crystal, system, functional, remark, result
first transition state in the aqueous cleavage of the Sn-O bond of Sn(OH)3-OSn(OH)3 (a cluster model of SnO2) by H2O2 (keeping its O-O bond), "3 further explicit waters, etchant at 1 mol/L, a path on which the metal first binds the new group; at this point: Sn-O forms", ωB97M-V/SMD//B3LYP-D4, -, Wiberg index of the scissile Sn–O bond to the leaving group 0.43; charge of the central Sn in Knizia's intrinsic atomic orbital scheme 1.99 e; net atomic charge of the leaving O from IAO population analysis -0.85 e
gaseous C9H13 (SMILES C[CH]C1=CC=C(C)CC1), -, ωB97M-V//ωB97X-D3(BJ), not checked against measurements, adiabatic electron affinity 0.63 eV